Calculations on O_i point defect near the interface of a-ZrO<sub>2</sub> on a-Al<sub>2</sub>O<sub>3</sub> (distance to interface 2 = 5.1 Å, in a-Al<sub>2</sub>O<sub>3</sub>, CN(O) = 2 at q = +2, CN(Al) = 3 at q = -2) with TASK (remark: one site in one model; a metastable level in HSE06; the defect moves or rebonds away from this site; not converged with the cell's size; the same calculation in HSE06 missed its lab check) yield an ε(-1/-2) − E<sub>VBM</sub>, a-ZrO<sub>2</sub> of 1.02 eV.